Formula & Symmetry & Case & Functional & VBM depth below vacuum [eV] \\
\hline
CoBaN$_3$(010) slab & C2/m & CoBaN3-terminated, with CoBaN3 beneath, from the bulk band edges & HSE & 3.18 \\
Y$_4$C$_7$(001) slab & P2$_1$/c & Y-terminated, with 2 C beneath, from the bulk band edges & r²SCAN & 3.10 \\
SrAs2O6 & P-31m & (10-10) surface, ending in half a plane of SrO2 over As, from the bulk band edges & HSE & 7.88 \\
RbMgCl3 & P63/mmc & (10-10) surface, ending in 2 Cl over RbMg2Cl, from the bulk band edges & HSE & 7.85 \\
GaAuO$_2$(01-15) slab & R-3m & terminated by a half layer of Au, with O beneath, from the bulk band edges & r²SCAN & 5.17 \\
VTaO$_4$(010) slab & C2/m & terminated by a half layer of VTaO4, with VTaO4 beneath, from the bulk band edges & r²SCAN+U & 5.13 \\
NbF$_4$(001) slab & I4/mmm & F-terminated, with NbF$_2$ beneath, from the bulk band edges & r²SCAN+rVV10 & 6.17 \\
clausthalite (PbSe) & - & (210) surface plane, terminated by a half layer of PbSe, with PbSe beneath, from the bulk band edges & HSE & 4.57 \\
SrY2RhO6 & P21/c & (001) surface, ending in YO over YO, from the bulk band edges & r²SCAN & 3.98 \\
SnMgSb$_2$(110) slab & I-42d & SnMgSb2-terminated, with SnMgSb2 beneath, from the bulk band edges & r²SCAN+rVV10 & 4.96 \\
Ge$_5$Te$_4$Se(11-1) slab & C2/m & terminated by a half layer of Ge, with Te beneath, from the bulk band edges & r²SCAN+rVV10 & 4.29 \\
Mo$_2$LiSbO$_8$(10-1) slab & C2/c & terminated by 2 O, with O beneath, from the bulk band edges & r²SCAN & 7.48 \\
Cd$_2$TeSe(112) slab & P-4m2 & Cd-terminated, with CdTeSe beneath, from the bulk band edges & HSE & 5.90 \\
Pb$_4$NaCs$_3$(010) slab & Cmcm & Cs-terminated, with 2 Pb beneath, from the bulk band edges & HSE & 2.22 \\
PtBa$_4$O$_6$(10-11) slab & R-3c & Ba-terminated, with O beneath, from the bulk band edges & HSE & 4.12 \\
CH$_3$NH$_3$AsO$_2$·H$_2$O(001) slab & P2$_1$ & H-terminated, with 2 H (out of 3 H) and C beneath, from the bulk band edges & HSE & 5.03 \\